| Compound | Symmetry | System | Theory | Surface energy [J/m2] |
|---|---|---|---|---|
| LaNiGe2(001) surface | Pnma, No. 62 | 5.2 Å thick | PET-OMat-S (machine-learned potential) | 0.98 |